With DFT-HSE06, we obtain for Ga₇HgP₄As₄ [P1] (pair arrangement: intermediate) a calculated gap between filled and empty levels of 0.154 eV.
Calculations on MgSc₂MnO₆(11-20) [R-3] (10.5 Å slab) with DFT-r2SCAN yield a calculated band gap of 1.7 eV.
With r²SCAN+SOC, we obtain for Hf₂As(10-10) [P-62m] (18.7 Å slab) a work function of 4.0 eV.
With DFT (LDA), we obtain for Rb₂TiF₅(010) [Immm] (12.6 Å slab) (remark: doubtful: it includes the strain energy of another functional's geometry) a surface energy of 0.5 J/m2.